Computed values

Crystal	Symmetry	Case	Functional	Workfunction [eV]
Sc-Rh-Tl compound ScRh₂Tl	Fm3̄m, no. 225	(110)-oriented surface	DFT (r2SCAN)	4.2
Ti2Ni21B6	Fm-3m	(111) surface, no spin	DFT (r2SCAN)	4.9
Pd5AlP	P4/mmm	(312) surface	DFT (r2SCAN)	4.5
Zr2Al	I4/mcm	(103) surface	DFT (r2SCAN)	3.7
scandium copper germanide (Sc₃CuGe₃)	C2/m, no. 12	(113)-oriented surface	r2SCAN+rVV10	4.2
promethium iridium silicide (PmIrSi₂)	Cmcm, no. 63	(001)-oriented surface	DFT (r2SCAN)	4.0
Mn-Fe compound MnFe₄	Fmmm, no. 69	(110)-oriented surface	DFT (r2SCAN)	4.0
titanium beryllium nitride (Ti₄BeN₂)	Cmcm, no. 63	(130)-oriented surface	DFT (PBEsol)	3.9
Ta-Nb-Ru compound Ta₆Nb₃Ru	P2₁/m, no. 11	(102̄)-oriented surface	DFT (r2SCAN)	4.6
Fe3Pd8	Cmmm	(131) surface	DFT (r2SCAN)	4.5
Sr-Zn-Bi compound SrZnBi₂	I4/mmm, no. 139	(105)-oriented surface	r2SCAN+rVV10	3.7
Ni3Si4	R-3m	(10-11) surface, no spin	DFT (r2SCAN)	4.9
yttrium boride (YB)	R3̄m, no. 166	(0001)-oriented surface	r2SCAN+rVV10	3.9
Ti₅Si₂C₃(011̄2) slab	R3̄m, no. 166	-	DFT (r2SCAN)	4.1
Sc-Au-In compound ScAu₂In	Fm3̄m, no. 225	(111)-oriented surface	DFT (r2SCAN)	4.5
lanthanum platinum gallium silicide (La₂Pt₃GaSi₄)	Ibam, no. 72	(021)-oriented surface	DFT (r2SCAN)	4.0
bismuth platinum selenide (BiPtSe)	P2₁3, no. 198	(210)-oriented surface	DFT (r2SCAN)	4.5
Sc2Fe3Si	P63/mmc	(10-12) surface	DFT (r2SCAN)	3.3
Nb6RuZn	Pm-3	(321) surface	DFT (r2SCAN)	3.8
dihafnium nitride(101) slab	P4₂/mnm, no. 136	-	DFT (r2SCAN)	3.3
Ti-Nb compound TiNb₇	I4/mmm, no. 139	(100)-oriented surface	DFT (PBEsol)	4.6
chromium silicide (Cr₅Si₃)	I4/mcm, no. 140	(112)-oriented surface	DFT (r2SCAN)	4.1
titanium platinum antimonide (Ti₆PtSb)	Pm3̄, no. 200	(111)-oriented surface	DFT (PBEsol)	3.5
hafnium tantalum carbide (Hf₂TaC₂)	C2/c, no. 15	(111̄)-oriented surface	DFT (r2SCAN)	3.6